Simulation summary

Calculations on Pu2NI3 (space group C2/m) with r2SCAN+rVV10 yield a hole mass within layers of 27 m_e, a hole density of states mass of 10 m_e, an effective density of valence states at 300 K of 8.1e+20 per cm³, a distance to the next valence band of its spin of 0.00 eV and a distance to the valence top of the other spin of 1.27 eV. Calculations on NaFe2(SO3)2(OH)·H2O (space group P-1) with r2SCAN+U+rVV10 yield a hole mass within layers of 33 m_e, a hole density of states mass of 9.4 m_e, an effective density of valence states at 300 K of 7.3e+20 per cm³, a distance to the next valence band of its spin of 0.13 eV and a distance to the valence top of the other spin of 0.32 eV. Calculations on C32H28Cu2N4O12 (space group P-1) with r2SCAN+rVV10 yield a hole mass within layers of 19 m_e, a hole density of states mass of 8.3 m_e, an effective density of valence states at 300 K of 6e+20 per cm³, a distance to the next valence band of its spin of 0.00 eV and a distance to the valence top of the other spin of 0.09 eV. Calculations on MnHfF6 (space group C2/m) with r2SCAN+U+rVV10 yield a hole mass within layers of 1.4 m_e, a hole density of states mass of 5.1 m_e, an effective density of valence states at 300 K of 2.9e+20 per cm³, a distance to the next valence band of its spin of 0.31 eV and a distance to the valence top of the other spin of 2.78 eV.